{"compound": "tetragonal Sc3AgIn2", "space_group": "P4/mmm, No. 123", "method": "r2SCAN", "a [angstrom]": 3.402, "c-axis lattice parameter [angstrom]": 11.19, "density [g cm⁻³]": 6.054, "average nearest-neighbor distance ⟨d_NN⟩ [angstrom]": 3.018, "shortest interatomic distance d_min [angstrom]": 2.942}
{"compound": "tetragonal Hf5Mn4Fe", "space_group": "P4/mmm, No. 123", "method": "r2SCAN", "E_f [eV atom⁻¹]": -0.04}
{"compound": "MoTe2", "system": "Ta substituting for Mo in a sheet, 1 in 12", "method": "PBEsol", "vacuum work function [eV]": 4.98}
{"compound": "tetragonal ordered Sn0.5Ge0.25Si0.25", "space_group": "I-42d, No. 122", "system": "neutral Ge on the Sn site, 32-atom supercell, referenced to the pure elements", "method": "PET-OMAD-S (machine-learned potential)", "formation enthalpy [eV]": 0.01}
{"compound": "monoclinic CsLiCd3O4", "space_group": "Cm, No. 8", "system": "neutral O-site vacancy (site 3 of 4), 27-atom supercell, referenced to the pure elements", "method": "HSE06", "remark": "doubtful: it includes the strain energy of another functional's geometry", "formation enthalpy [eV]": 3.01}
{"compound": "orthorhombic LaRhSi2(001) surface", "space_group": "Cmcm, No. 63", "system": "6.3 Å thick layer", "method": "SOGGA", "vacuum work function [eV]": 3.80}
{"compound": "alpha-thorium tetrachloride(100) surface", "system": "12.9 Å thick layer", "method": "PBEsol", "VBM depth below vacuum [eV]": 8.18}
{"compound": "tetragonal MgAg2Sn", "space_group": "P4/mmm, No. 123", "system": "Al-for-Sn substitution, 1 out of 8", "method": "r2SCAN", "electronic density of states near the Fermi level (within about 0.4 eV) [states/eV per atom]": 0.279}
{"compound": "hexagonal Sc2GeTe", "space_group": "P63/mmc, No. 194", "method": "r2SCAN", "electronic density of states near the Fermi level (within about 0.4 eV) [states/eV per atom]": 0.189}
{"compound": "tetragonal NaAg2AsO4(100) surface", "space_group": "I-42m, No. 121", "system": "9.9 Å thick layer", "method": "HSE06", "average nearest-neighbor distance ⟨d_NN⟩ [angstrom]": 1.897, "slab thickness between the outermost nuclei [angstrom]": 9.097, "shortest interatomic distance d_min [angstrom]": 1.667}
{"compound": "tetragonal YSeF (yttrium fluoroselenide)", "space_group": "P4/nmm, No. 129", "system": "Cl-for-F substitution, 1 out of 16", "method": "r2SCAN", "energy of substitution [eV]": 3.30}
{"compound": "Pt3Ni7", "space_group": "Pmm2", "system": "(110) surface, 8.4 Å film", "method": "HISS", "remark": "doubtful: the cells may be in different spin or electronic states, so their differences needn't come from the stated change", "vacuum work function [eV]": 4.71}
{"compound": "monoclinic AgFeZr2F11", "space_group": "C2/m, No. 12", "method": "MN15", "computed HOMO-LUMO gap [eV]": 6.018, "largest local spin magnetic moment μ_spin [μ_B]": 3.761}
{"compound": "cubic Rb2PdI6 (rubidium hexaiodopalladate)", "space_group": "Fm-3m, No. 225", "system": "K-for-Rb substitution, 1 out of 8", "method": "HSE06", "computed largest eigenvalue gap in the neighborhood of the Fermi level [eV]": 0.696, "computed HOMO-LUMO gap [eV]": 0.696}
{"compound": "orthorhombic PdNiTe(010) surface", "space_group": "Pnma, No. 62", "system": "3.7 Å thick layer", "method": "r2SCAN", "surface formation energy [J/m²]": 0.67}
{"compound": "Ga4SbP3", "space_group": "P63mc", "method": "BEEF-vdW", "V/N [Å³ per atom]": 23.1}
{"compound": "tetragonal BaMnRhP2", "space_group": "I-4m2, No. 119", "system": "Re-for-Mn substitution, 1 out of 5", "method": "HSE06", "energy of substitution [eV]": -1.78}
{"compound": "cubic IrRhCuSi", "space_group": "F-43m, No. 216", "system": "neutral Cu on the Rh site, supercell of 32 atoms", "method": "r2SCAN+SOC", "remark": "doubtful: the average over energy may be far from the value at the Fermi level itself, and can even change the other way", "electronic density of states near the Fermi level (within about 0.4 eV) [states/eV per atom]": 0.343}
{"compound": "tetragonal Hf5Pd3", "space_group": "P4/mmm, No. 123", "method": "MACE-MPA-0 (machine-learned potential)", "C44 [GPa]": 71.04, "VRH Poisson's ratio": 0.344, "longitudinal acoustic velocity (polycrystalline average) [km s⁻¹]": 4.017, "polycrystalline transverse sound velocity [km s⁻¹]": 1.961, "θ_D from the mean sound velocity [K]": 244.8}
{"compound": "monoclinic LuInI6", "space_group": "C2, No. 5", "method": "rev-vdW-DF2", "V/N [Å³ per atom]": 40.2}
{"compound": "monoclinic Ni3AgCu2Al8", "space_group": "Pm, No. 6", "method": "LDA", "remark": "doubtful: it includes the strain energy of another functional's geometry", "mixing energy relative to Ag2CuAl4 and Ni2CuAl4 in the R3m structure [meV atom⁻¹]": 19.93}
{"compound": "tetragonal Zr2Co2Au", "space_group": "P4/mbm, No. 127", "method": "MACE-MPA-0 (machine-learned potential)", "V/N [Å³ per atom]": 16.4}
{"compound": "Pb5S2Se2Te", "space_group": "Cm", "system": "neutral Li interstitial, 30-atom cell", "method": "HSE06", "computed largest eigenvalue gap in the neighborhood of the Fermi level [eV]": 0.879, "computed HOMO-LUMO gap [eV]": 0.000}
{"compound": "monoclinic Pd8As2P(100) surface", "space_group": "C2/m, No. 12", "system": "20.2 Å thick layer", "method": "SCAN+rVV10", "computed bandgap energy [eV]": 0.00}
{"compound": "trigonal CdGeTeO6", "space_group": "P312, No. 149", "system": "F-for-O substitution, 1 out of 18", "method": "r2SCAN", "a [angstrom]": 5.110, "c-axis lattice parameter [angstrom]": 4.854, "mean dopant–neighbour distance over the 2 closest atoms [angstrom]": 2.165, "relative change in mean atomic volume [%]": 1.935}
{"compound": "monoclinic Ga6P4AsSb", "space_group": "Pm, No. 6", "method": "r2SCAN", "a [angstrom]": 6.862, "cell parameter along the b axis [angstrom]": 3.960, "c-axis lattice parameter [angstrom]": 9.711}
{"compound": "hexagonal Y2NbIr3", "space_group": "P63/mmc, No. 194", "system": "Ta-for-Y substitution, 1 out of 12", "method": "PET-OMat-S (machine-learned potential)", "energy of substitution [eV]": 1.52}
{"compound": "triclinic Ta3S5", "space_group": "P1, No. 1", "method": "HSE06", "E_f [eV atom⁻¹]": -1.24}
{"compound": "orthorhombic V2Rh3(010) surface", "space_group": "Immm, No. 71", "system": "3.6 Å thick layer", "method": "HSE06", "remark": "doubtful", "vacuum work function [eV]": 4.36}
{"compound": "cubic LaTa4O12", "space_group": "Im-3m, No. 229", "method": "HISS+SOC", "electronic density of states near the Fermi level (within about 0.4 eV) [states/eV per atom]": 0.268}
{"compound": "tetragonal LaSc5Al4", "space_group": "P4/mmm, No. 123", "method": "PBEsol", "E_f [eV atom⁻¹]": -0.37}
{"compound": "tetragonal Na4NpO5", "space_group": "I4/m, No. 87", "method": "PBEsol", "largest local spin magnetic moment μ_spin [μ_B]": 0.921}